Crystal, Symmetry, Case, Theory, Remark, Result
hydroxylated monoclinic HfO2(001) surface (7.6 bridging OH/nm²), -, "Al atom (in AlCl2; bonded to 2 Cl, and to 3 O of the surface) of the adsorbed product of the step O-H* + AlCl3 → O-AlCl2* + HCl, θ = 0.95 nm⁻²", r2SCAN on r2SCAN+rVV10 geometries, the product may have lower forms, "Bader charge of Al (ground state) 2.46 e; Bader charge of Al (with the core hole, counting its charge) 2.78 e; adsorbate's gain of Bader electrons with the core hole (which overstates the charge transfer) 0.34"
alpha-Al2O3, R-3c, "Y on Al's site next to interstitial H, charge +1, atom: Al with 6 O at 1.78 to 2.19 Å, 2.1 Å from the defect", r²SCAN, -, Bader charge of Al (ground state) 2.50 e; change in the Bader charge of Al (from the perfect crystal) -0.01 e